Computed values

compound  space group  method  result
cubic Ta₂Hf₂Cu₃O₁₂  Pn-3, No. 201  r2SCAN+U  ΔHf -2.7 eV per atom
orthorhombic TiCu₂SrS₄  P222₁, No. 17  r2SCAN+rVV10  calculated density 3.67 g/cm³; energy above the convex hull of competing phases 27 meV per atom; cohesive energy per atom 4.72 eV per atom
monoclinic Si₂B₂O₇  P2₁/c, No. 14  r²SCAN  calculated density 3.89 g/cm³; energy above the convex hull of competing phases 216 meV per atom; cohesive energy per atom 6.37 eV per atom
hexagonal In₄LaBa₂B₄N₄  P-6m2, No. 187  PBEsol, at 300 K with vibrations  finite-temperature volume V at 300 K (DFT-PBEsol, vibrations included) 20.66 A^3/atom